Simulation summary

crystal	space group	system	theory	result
chalcopyrite ZnGeSb2	-	temperature: 300	Boltzmann equation in PET-MAD, on a structure that the potential relaxed and DFT didn't	average phonon thermal conductivity at room temperature from Boltzmann transport with an ML potential 17.71 W m⁻¹ K⁻¹; lattice thermal conductivity along the most conductive direction at room temperature from the Boltzmann transport equation with a machine-learned potential 17.94 W m⁻¹ K⁻¹; smallest principal value of the MLIP-based BTE lattice thermal conductivity tensor at room temperature 17.23 W m⁻¹ K⁻¹; κL anisotropy (max/min) at room temperature from the phonon BTE with an ML potential 1.04; average isotopically pure lattice thermal conductivity at room temperature (BTE, machine-learning potential) 18.13 W m⁻¹ K⁻¹; mode-averaged relative phonon linewidth ⟨Γ/ω⟩ (MLFF + BTE, 300 K) 0.64 %
WSb2Se5	P312	-	r²SCAN+rVV10	crystallographic density Dx 6.70 g cm⁻³; energy relative to competing phases 46 meV per atom; cohesive energy of the solid 3.80 eV per atom
Cu3Pt2AlIr6S16	I-42m	(100) surface	r²SCAN	specific surface energy 0.91 J/m^2
Co2NiIr3	P-62m	(11-21) surface	r²SCAN	specific surface energy 2.56 J/m^2
Mo4RhB4	C2/m	-	r²SCAN	E_form -0.46 eV per atom
Ag2Bi2O3	P2	-	r²SCAN+rVV10	crystallographic density Dx 9.19 g cm⁻³; energy relative to competing phases 68 meV per atom; cohesive energy of the solid 3.75 eV per atom; DOS(EF) 0.09 per eV per atom
ordered W0.5Mo0.5S4	P1	-	r²SCAN+rVV10	shear modulus of elasticity 16 GPa; elastic modulus (E) 40 GPa
Th2W2O7	Fd-3m	-	r²SCAN	B0 208 GPa
LaZnPO	P4/nmm	-	r²SCAN	atomic volume 18.1 Å^3/atom
V3Fe4Ga	Im-3m	double counting: fixed, bands: pbesol, kelvin: 600	PBEsol+DMFT at 600 K with a fixed double counting, paramagnetic	paramagnetic DMFT band gap 0.0 eV; DMFT quasiparticle mass enhancement m*/mb 1.81; Sommerfeld constant per formula unit calculated within DMFT 56.2 mJ/(mol K²); max. long-lived local moment mz (DMFT, PM phase) 0.63 μ_B; largest equal-time local moment along one axis in DMFT 1.89 μ_B
CaZrO	R3m	-	r²SCAN	crystallographic density Dx 4.62 g cm⁻³; energy relative to competing phases 209 meV per atom; cohesive energy of the solid 5.48 eV per atom; DOS(EF) 0.37 per eV per atom
MgAl2GeO6	R-3	-	r²SCAN	B0 219 GPa